Computed values

Within r²SCAN+rVV10, AgAlSe$_2$(101)/NaRhO$_2$(10$\bar{1}$4) is found to have a W$_{sep}$ of 1.40 J m-2, a shortest interatomic distance across the interface of 1.79 angstrom and an interface dipole potential step ΔV of 1.54 eV.
Cr$_2$AlC(0001)/BaBr$_2$(001) was studied in r²SCAN+rVV10 (remark: this method failed a lab check: work of separation), where its W$_{sep}$ equals 0.89 J m-2.
Within r²SCAN+rVV10, Pbcn Mo2C(010) on R32 Ni3Se2(11-20) is found to have a W$_{sep}$ of 3.78 J m-2, a shortest interatomic distance across the interface of 1.89 angstrom and a work function of Mo$_2$C minus that of Ni$_3$Se$_2$ of -0.30 eV.
TaBO$_4$(110)/MgH$_2$(101) was studied in r²SCAN+rVV10, where its W$_{sep}$ equals 2.12 J m-2, its shortest interatomic distance across the interface equals 1.80 angstrom and its interface dipole potential step ΔV equals 1.78 eV.
Within r²SCAN+rVV10, Ir(001) on Ga2O3(11−20) (corundum structure) (remark: this method failed a lab check: a work of adhesion's change between two substrates) is found to have a W$_{sep}$ of 1.98 J m-2, an adhesion energy W$_{ad}$ (capped at twice the metal's surface energy) of 1.98 J m-2 and an equilibrium contact angle of 116 deg.
InSe(0001) [P$\bar{6}$m2]/SrBr$_2$(100) was studied in r²SCAN+rVV10, where its W$_{sep}$ equals 0.24 J m-2, its shortest interatomic distance across the interface equals 3.43 angstrom and its interface dipole potential step ΔV equals -0.32 eV.
SrMg(100)/Ba$_2$Bi$_2$O$_5$(011) was studied in r²SCAN+rVV10 (remark: this method failed a lab check: work of separation), where its W$_{sep}$ equals 1.90 J m-2.
Within r²SCAN+rVV10, ZnSnAs$_2$(100)/CuGaO$_2$(01$\bar{1}$2) is found to have a W$_{sep}$ of 0.75 J m-2, a shortest interatomic distance across the interface of 2.03 angstrom and an interface dipole potential step ΔV of -0.28 eV.
orthorhombic magnesium dititanate (001) grown on rhombohedral lithium cobalt oxide (0001) was studied in r²SCAN+rVV10, where its W$_{sep}$ equals 1.48 J m-2, its shortest interatomic distance across the interface equals 1.87 angstrom and its interface dipole potential step ΔV equals 0.74 eV.
Within r²SCAN+rVV10, Ti$_5$Si$_3$(10$\bar{1}$0)/PrPt$_2$(100) is found to have a W$_{sep}$ of 3.51 J m-2, a shortest interatomic distance across the interface of 2.42 angstrom and a work function of Ti$_5$Si$_3$ minus that of PrPt$_2$ of -0.51 eV.
Within r²SCAN+rVV10, P-4m2 Ga2AsP(112) [zincblende (110)] on I-42d ZnSnP2(110), fit 3 is found to have a W$_{sep}$ of 1.88 J m-2, a shortest interatomic distance across the interface of 2.34 angstrom and an interfacial dipole shift of -0.01 eV.
Within r²SCAN+rVV10, SrRuO$_3$(100)/Pt$_3$Ge(112) is found to have a W$_{sep}$ of 2.25 J m-2, a shortest interatomic distance across the interface of 2.13 angstrom and a work function of SrRuO$_3$ minus that of Pt$_3$Ge of -1.72 eV.